Simulation summary

At the DFT-PBE level, Fe3CoNi2 (Pmmm) (at 5 GPa) shows a density of states within about 0.2 eV of the Fermi level of 0.880 states/eV per atom, a spin polarisation near the Fermi level of -50.92 % and a largest spin moment on one atom of 2.614 μB.
At the PET-OMat-S (machine-learned potential) level, Li3Ni3AgO8 (R-3m) shows a volume of 10 Å³/atom.
According to DFT-PBE, V2O3 (R-3m) has a density of states within about 0.2 eV of the Fermi level of 0.423 states/eV per atom.
According to SevenNet-0 (machine-learned potential), collapsed tetragonal Fe₂CaAs₂ has a formation energy of -0.6 eV/atom.